[DFT (PBEsol)] S segregated to the (21-31) twin boundary of hcp Ru, 1 solute atom per 0.93 nm² (remark: the same calculation in r2SCAN missed its lab check): minimum segregation energy over all sites, relative to a substitutional site in bulk Ru (negative if bound) = -2.56 eV